DFT results

[LDA] Zn5SnSe4Te2 [Pmm2]: density of states within about 0.4 eV of the Fermi level = 0.308 states/eV per atom
[PBEsol] Ni3RuV3Si5 [R3m, No. 160]: density of states within about 0.4 eV of the Fermi level = 0.656 states/eV per atom, spin polarisation near the Fermi level = -0.24 %, largest spin moment on one atom = 0.191 μB